Task: estimate the r2SCAN+rVV10 result for 2-atom Pt cluster on the Ru(0001) surface (most favorable lying-down configuration).
Answer: minimum Pt–Pt distance within the cluster 2.67 Å, d_min(Ru_surf) 2.52 Å, Σq_Bader over the cluster atoms -0.70 e, net Hirshfeld spin moment of the cluster 0.0 Bohr magnetons and metal–support adhesion energy of the whole cluster, with the free cluster held in its adsorbed shape (positive if bound) 8.61 eV

Task: estimate the r2SCAN+rVV10 result for a cluster of 6 Pt atoms on pristine, unpassivated wurtzite ZnO(10-10) (lowest-energy 3D or upright configuration).
Answer: minimum Pt–Pt distance within the cluster 2.45 Å, d_min(O_surf) 2.09 Å, Σq_Bader over the cluster atoms -0.10 e, net Hirshfeld spin moment of the cluster 0.0 Bohr magnetons and metal–support adhesion energy of the whole cluster, with the free cluster held in its adsorbed shape (positive if bound) 9.10 eV

Q: What does r2SCAN+rVV10 give for Pt5 cluster adsorbed on the clean (-111) surface of monoclinic HfO2 (most favorable lying-down configuration) (remark: the flat form isn't level)?
A: The minimum Pt–Pt distance within the cluster is 2.45 Å, the d_min(O_surf) is 2.00 Å, the Σq_Bader over the cluster atoms is -0.36 e, the net Hirshfeld spin moment of the cluster is 0.0 Bohr magnetons and the metal–support adhesion energy of the whole cluster, with the free cluster held in its adsorbed shape (positive if bound) is 7.76 eV.

Task: estimate the r2SCAN+rVV10 result for 3-atom Pt cluster on the Cu(111) surface (lowest-energy 3D or upright configuration).
Answer: minimum Pt–Pt distance within the cluster 2.47 Å, d_min(Cu_surf) 2.45 Å, Σq_Bader over the cluster atoms -0.72 e, net Hirshfeld spin moment of the cluster 1.1 Bohr magnetons and metal–support adhesion energy of the whole cluster, with the free cluster held in its adsorbed shape (positive if bound) 6.41 eV

Task: estimate the r2SCAN+rVV10 result for a cluster of 3 Pt atoms on the bare (0001) surface of α-Al2O3 (most favorable lying-down configuration) (remark: the flat form isn't level).
Answer: minimum Pt–Pt distance within the cluster 2.43 Å, d_min(O_surf) 2.10 Å, Σq_Bader over the cluster atoms -0.47 e, net Hirshfeld spin moment of the cluster 1.7 Bohr magnetons and metal–support adhesion energy of the whole cluster, with the free cluster held in its adsorbed shape (positive if bound) 4.48 eV

Q: What does r2SCAN+rVV10 give for Pt2 on S-deficient monolayer MoS2 (freestanding, one S vacancy per 16 top S sites) (most favorable lying-down configuration) (remark: the flat form isn't level)?
A: The minimum Pt–Pt distance within the cluster is 2.63 Å, the d_min(S_surf) is 2.12 Å, the Σq_Bader over the cluster atoms is -0.44 e, the net Hirshfeld spin moment of the cluster is 0.0 Bohr magnetons and the metal–support adhesion energy of the whole cluster, with the free cluster held in its adsorbed shape (positive if bound) is 6.33 eV.

Q: What does r2SCAN+rVV10 give for a supported Pt_4 cluster on bare AlN(10-10) (lowest-energy 3D or upright configuration)?
A: The minimum Pt–Pt distance within the cluster is 2.49 Å, the d_min(N_surf) is 2.11 Å, the Σq_Bader over the cluster atoms is -0.90 e, the net Hirshfeld spin moment of the cluster is 1.8 Bohr magnetons and the metal–support adhesion energy of the whole cluster, with the free cluster held in its adsorbed shape (positive if bound) is 8.74 eV.

Task: estimate the r2SCAN+rVV10 result for a 4-atom Pt cluster on TiN(111), with a full layer of O in the places of the next N (lowest heaped or upright form) (remark: an idealized termination).
Answer: minimum Pt–Pt distance within the cluster 2.53 Å, d_min(O_surf) 2.09 Å, Σq_Bader over the cluster atoms 0.71 e, net Hirshfeld spin moment of the cluster 2.9 Bohr magnetons and metal–support adhesion energy of the whole cluster, with the free cluster held in its adsorbed shape (positive if bound) 3.67 eV

Q: What does r2SCAN+rVV10 give for 3-atom Pt cluster on the W(110) surface (most favorable lying-down configuration)?
A: The minimum Pt–Pt distance within the cluster is 2.76 Å, the d_min(W_surf) is 2.51 Å, the Σq_Bader over the cluster atoms is -2.26 e, the net Hirshfeld spin moment of the cluster is 0.0 Bohr magnetons and the metal–support adhesion energy of the whole cluster, with the free cluster held in its adsorbed shape (positive if bound) is 16.25 eV.

Q: What does DFT-PBEsol give for Pt_5 on clean β-Mo2N(001) (lowest-energy 3D or upright configuration)?
A: The minimum Pt–Pt distance within the cluster is 2.54 Å, the d_min(N_surf) is 1.98 Å, the Σq_Bader over the cluster atoms is -2.31 e, the net Hirshfeld spin moment of the cluster is 0.0 Bohr magnetons and the metal–support adhesion energy of the whole cluster, with the free cluster held in its adsorbed shape (positive if bound) is 17.10 eV.

Task: estimate the DFT-PBEsol result for Pt_6 on clean Ta-terminated θ-TaN(0001) (lowest-energy 3D or upright configuration).
Answer: minimum Pt–Pt distance within the cluster 2.59 Å, d_min(Ta_surf) 2.56 Å, Σq_Bader over the cluster atoms -4.05 e, net Hirshfeld spin moment of the cluster 0.0 Bohr magnetons and metal–support adhesion energy of the whole cluster, with the free cluster held in its adsorbed shape (positive if bound) 25.92 eV

Task: estimate the r2SCAN+rVV10 result for a 2-atom Pt cluster on single-layer hexagonal BN (most favorable lying-down configuration).
Answer: minimum Pt–Pt distance within the cluster 2.50 Å, d_min(N_surf) 2.20 Å, Σq_Bader over the cluster atoms -0.13 e, net Hirshfeld spin moment of the cluster 1.8 Bohr magnetons and metal–support adhesion energy of the whole cluster, with the free cluster held in its adsorbed shape (positive if bound) 1.24 eV

Q: What does r2SCAN+rVV10 give for a 3-atom platinum nucleus on the surface of monolayer WS2 (most favorable lying-down configuration)?
A: The minimum Pt–Pt distance within the cluster is 2.54 Å, the d_min(S_surf) is 2.18 Å, the Σq_Bader over the cluster atoms is -0.02 e, the net Hirshfeld spin moment of the cluster is 1.8 Bohr magnetons and the metal–support adhesion energy of the whole cluster, with the free cluster held in its adsorbed shape (positive if bound) is 2.96 eV.

Q: What does RPBE give for 2-atom Pt cluster on the Co(0001) surface (lowest-energy 3D or upright configuration)?
A: The minimum Pt–Pt distance within the cluster is 2.39 Å, the d_min(Co_surf) is 2.43 Å, the Σq_Bader over the cluster atoms is -0.56 e, the net Hirshfeld spin moment of the cluster is 1.1 Bohr magnetons and the metal–support adhesion energy of the whole cluster, with the free cluster held in its adsorbed shape (positive if bound) is 3.31 eV.

Q: What does r2SCAN+rVV10 give for Pt2 supported on H-capped Si(111), with a single H atom per top-layer Si atom (energetically lowest form found, including reactive binding to the surface) (remark: it reacts with the surface, and a lower structure may well be missing)?
A: The minimum Pt–Pt distance within the cluster is 2.83 Å, the d_min(H_surf) is 1.58 Å, the net Hirshfeld spin moment of the cluster is 0.0 Bohr magnetons and the metal–support adhesion energy of the whole cluster, with the free cluster held in its adsorbed shape (positive if bound) is 7.62 eV.

Q: What does DFT-PBEsol give for a 6-atom Pt cluster on the bare (001) surface of tetragonal, β-Mo2N-type W2N (lowest-energy 3D or upright configuration) (remark: the surface is metastable, as it has a lower form)?
A: The minimum Pt–Pt distance within the cluster is 2.58 Å, the d_min(N_surf) is 1.98 Å, the Σq_Bader over the cluster atoms is -2.84 e, the net Hirshfeld spin moment of the cluster is 0.0 Bohr magnetons and the metal–support adhesion energy of the whole cluster, with the free cluster held in its adsorbed shape (positive if bound) is 21.45 eV.

Task: estimate the r2SCAN+rVV10 result for a 4-atom Pt cluster on bare ZrN(100) (lowest heaped or upright form).
Answer: minimum Pt–Pt distance within the cluster 2.51 Å, d_min(N_surf) 2.01 Å, Σq_Bader over the cluster atoms -2.08 e, net Hirshfeld spin moment of the cluster 0.3 Bohr magnetons and metal–support adhesion energy of the whole cluster, with the free cluster held in its adsorbed shape (positive if bound) 12.25 eV

Q: What does r2SCAN+rVV10 give for a supported Pt_3 cluster on bare MgO(100) (lowest-energy 3D or upright configuration)?
A: The minimum Pt–Pt distance within the cluster is 2.41 Å, the d_min(O_surf) is 2.07 Å, the Σq_Bader over the cluster atoms is -0.56 e, the net Hirshfeld spin moment of the cluster is 1.9 Bohr magnetons and the metal–support adhesion energy of the whole cluster, with the free cluster held in its adsorbed shape (positive if bound) is 3.78 eV.